Calculated properties

PBEsol+DMFT predicts that Nb$_5$Cu (P2/m) has a largest lasting moment of a d shell in the paramagnet of 0.151 μB, a largest instantaneous moment of a d shell of 1.763 μB and a mass enhancement of the quasiparticles of 1.113. r2SCAN+SOC gives As substituting for Ti (As$_{Ti}$) in anti-CdI2-type Ti$_2$O (site fraction 1/18) a density of states within about 0.4 eV of the Fermi level of 0.460 states/eV per atom. HSE gives a (101) thin film of Sr$_2$Ag$_2$In (thickness: approx. 9 Å, indexing: ordered cell, substitution: Ca for outermost Sr) a calculated band gap of 0.00 eV. HSE gives Sn substituting for Ga (Sn$_{Ga}$) in In$_2$Ga$_2$P$_3$As (Fmm2) (site fraction 1/8) a calculated widest gap near the Fermi level of 1.100 eV and a calculated gap between filled and empty levels of 0.000 eV.